1. MgAuAl (F-43m): r²SCAN smallest principal plasma frequency ħω_p 7.79 eV, fraction of incident solar radiation absorbed by a flat surface 19 %, −Re(ε)/Im(ε) at a wavelength of 633 nm 3.39, reflectance at 633 nm 88 %, daylight transmittance at a film thickness of 10 nm 51 %, polarization contrast in reflectance at 633 nm 0 points
2. Nb2SnSb3 (Fmm2): r²SCAN+rVV10 signed distance to the hull of all other phases (positive above) 37 meV/atom, DOS(EF) 0.53 per eV per atom
3. GaThN (P4/nmm): r²SCAN+rVV10 width of the transparency window above the lowest plasmon 0.00 eV, photon-energy span of the hyperbolic band 1.98 eV, chroma C* 14, CIE L* 79, CIELAB red–green component 2, CIE b* 13
4. KAgAl2Cl8 (I-4): r²SCAN+rVV10 volume per atom 24.8 A^3/atom
5. Li7BaZn (P4/mmm): r²SCAN volume per atom 24.7 A^3/atom
6. Zn(SCN)2 (Fdd2): DD-r²SCANH with spin-orbit coupling calculated band gap Eg 7.69 eV
7. Cd3SnSe5 (C222): r²SCAN+rVV10 average electron effective mass 0.15 m_e
8. K2SnO2 (Pbcn), gap: HSE06, wavelength: 589, thickness: 500: r²SCAN with independent particles and HSE06's gap α at λ = 589 nm 0.00 per μm
9. polar Dion–Jacobson phase CsNdNb2O7: r²SCAN volumetric mass density 5.66 g/cc, signed distance to the hull of all other phases (positive above) 13 meV/atom
10. RbNa2Nb3O9 (P3c1): r²SCAN+rVV10 volume per atom 12.6 A^3/atom
11. Li3Ce3BeB2 (P-62m): r²SCAN E_form 0.14 eV per atom
12. KTlCuCl3 (Cmcm): optB86b-vdW E_form -1.29 eV per atom
13. NaBeBO3 (C2/m): r²SCAN+rVV10 volume per atom 10.1 A^3/atom
14. Cu3VSe2S2 (Cmm2): r²SCAN net spin moment 0.00 μB per atom
15. NaCl-type NaBr: r²SCAN ε_elec from r2SCAN 2.72 [experiment: electronic permittivity = 2.62 (square of refractive index, labelled sodium D line)]
16. Li10PbSi2O10 (C2/m): r²SCAN E_form -2.36 eV per atom
17. Hf3Mo3BAs2 (P-62m): r²SCAN E_form -0.69 eV per atom
18. RbThAu4 (P6/mmm): r²SCAN volumetric mass density 10.96 g/cc, signed distance to the hull of all other phases (positive above) 13 meV/atom, cohesion energy 3.95 eV per atom, DOS(EF) 0.56 per eV per atom
19. spinel-type BeP2N4: HSE06 calculated direct band gap 5.31 eV, volumetric mass density 4.04 g/cc, signed distance to the hull of all other phases (positive above) 228 meV/atom
20. BaSrTi2O6 (Fm-3m): r²SCAN with independent particles and HSE06's gap, at 589 nm optical birefringence at λ = 589 nm (provided ħω is below the direct bandgap) 0.000, refractive index n at 589 nm (below the direct band gap) 2.37
21. AgAl2 (Cmcm): r²SCAN E_form 0.10 eV per atom
22. LiAlS2 (R-3m): r²SCAN E_form -1.40 eV per atom
23. YGeTe4 (Cmcm): r²SCAN+D4 −Re(ε)/Im(ε) at a wavelength of 633 nm 0.00, reflectance at 633 nm 40 %, fraction of incident solar radiation absorbed by a flat surface 50 %, VLT of a 10 nm film 67 %
24. Ti3PdO (Pm-3m): r²SCAN volume per atom 13.6 A^3/atom
25. Mn2RuPt (P4/mmm): PBE volume per atom 13.6 A^3/atom
26. Nb3B2 (P4/mbm): r²SCAN, from the optical spectrum conduction-electron plasma energy 4.69 eV
27. NbP5O15 (C2): a learned potential, on a structure that the potential relaxed and DFT didn't volume after relaxation with a machine-learning interatomic potential instead of DFT 13.52 A^3/atom, energy of formation ΔEf from a machine-learned interatomic potential at the geometry optimized with that potential rather than DFT -2.365 eV per atom, MLP-predicted formation energy with respect to competing phases for a structure relaxed by the MLP only, without DFT 54 meV/atom
28. Hf2TcIr (Amm2): r²SCAN net spin moment 0.00 μB per atom
29. BaIn2Se4 (Pnma): r²SCAN+rVV10 electron density-of-states effective mass 0.12 m_e, electron effective mass in the lightest direction 0.11 m_e, m*e along the heaviest axis 0.17 m_e, vertical energy gap from the conduction band edge to the next band up 0.38 eV, hole density-of-states effective mass 5.83 m_e, hole effective mass in the lightest direction 1.00 m_e
30. CrB-type ScSi (Cmcm): r²SCAN E_form -0.87 eV per atom
31. Ac2MgTiO6 (P21/m): r²SCAN volumetric mass density 8.10 g/cc, signed distance to the hull of all other phases (positive above) 23 meV/atom, cohesion energy 6.59 eV per atom
32. SrPdN (P42/mmc): r²SCAN net spin moment 0.00 μB per atom